First-principles data

formula & case & method & shortest bond from adsorbate O to surface Pt [Å] \\
\hline
OH/Pt(111), clean surface & associative (non-dissociative) adsorption at 0.94 nm⁻² & vdW-DF2 & 2.21 \\